Computed values

4H-SiC, Cl_C-F_i pair, 4H polytype, charge +1, spin 1/2, on the hexagonal site of C, about C1 symmetry, nucleus: Si with 3 C at 1.83 to 1.84 Å, 1 Cl at 2.55 Å and 1 Si at 2.63 Å, with the most spin by r2SCAN on HSE06 geometries (remark: the isotropic part lacks core polarization) => isotropic ²⁹Si hyperfine coupling a -124 MHz, axial ²⁹Si hyperfine coupling b (A∥ = a + 2b) -44.7 MHz
Si, As_Si-Se_Si pair, charge 0, spin 1/2, about C3v symmetry, nucleus: Si with 4 Si at 2.36 Å, 4.46 Å from the atom with the most spin, mean of 3 alike by r2SCAN on HSE06 geometries (remark: probably depends on the cell's size; the isotropic part lacks core polarization) => isotropic ²⁹Si hyperfine coupling a -12.9 MHz, axial ²⁹Si hyperfine coupling b (A∥ = a + 2b) 0.09 MHz